VGa$_{2}$Fe$_{2}$O$_{8}$ (space group C2/m); r²SCAN+U; magnetic moment 0.08 μB/atom